crystal; system; functional; remark; result
interstitial K atom in hydrogenated amorphous silicon containing 10 at.% hydrogen; +1 charge state, average over supercells; DD-PBE0 on r²SCAN geometries; "not checked against measurements; a learned potential made the glass; an electronic state is unsure; a saddle is unconfirmed; a lower path may be missing"; ΔE‡ for 10 Å migration from the lowest-energy site 3.30 eV
wurtzite gallium nitride; Cu(Ga), q = -1, S = 1/2, no electron-phonon scattering, orientational average; PBEsol (partly with r²SCAN force constants) + T-matrix and Boltzmann transport; "the same calculation in r2SCAN missed its lab check on dopants that give free carriers; the defect's scattering is probably a little low; leaves out scattering by the defect's spin or reorientation; sensitive to a small gap between the defect's levels"; "critical defect concentration for a 10% drop in κ_L at 300 K 1e+18 cm^-3; critical defect concentration for a 50% drop in κ_L at 300 K 2.6e+19 cm^-3"